When Ca2Mg3Ga in R-3m, No. 166 is calculated with PBEsol, the heat of formation is -0.21 eV per atom.